compound & symmetry & theory & result \\
\hline
CaF$_6$Ti & #148 & DFT (r2SCAN) & Bader partial charge averaged over Ca sites 1.73 e; Bader partial charge averaged over Ti sites 2.57 e; Bader partial charge averaged over F sites -0.72 e \\
F$_5$NiZn & #14 & r²SCAN+U & elastic constant C$_{44}$ 29.7 GPa; elastic constant C$_{55}$ 34.8 GPa; elastic constant C$_{66}$ 76.5 GPa; elastic constant C$_{15}$ 1.6 GPa; elastic constant C$_{25}$ 3.7 GPa; elastic constant C$_{35}$ -11.2 GPa \\